Calculated properties

Task: estimate the r2SCAN meta-GGA result for the (100) surface of BaSnS2 [P21/c].
Answer: surface energy per unit area 0.35 J/m²

Task: estimate the r2SCAN meta-GGA result for the (20-1) surface of Sn5S6 [C2/m].
Answer: surface energy per unit area 0.16 J/m²

Q: What does r²SCAN+rVV10 give for blödite (Na2Mg(SO4)2·4H2O)?
A: The rigidity modulus is 24 GPa and the E is 60 GPa.

Task: estimate the r2SCAN meta-GGA result for the (321) surface of β-Ti3Au.
Answer: electron work function 3.63 eV

Q: What does r2SCAN meta-GGA give for Ti2CAs [P63/mmc]?
A: The rigidity modulus is 79 GPa and the E is 208 GPa.

Q: What does r2SCAN meta-GGA give for MnFe2Al3 [Pmmm]?
A: The atomic volume is 13.2 Å3/atom.

Q: What does DFT (PBEsol) give for Ta3Co3C [Fd-3m]?
A: The theoretical density is 13.93 g/cm³ and the electronic density of states at the Fermi level N(EF) is 0.84 per eV per atom.

Q: What does r2SCAN meta-GGA give for the (110) surface of Sr3Ni4Zn4 [I-43m] (treated as non-magnetic)?
A: The surface energy per unit area is 0.86 J/m².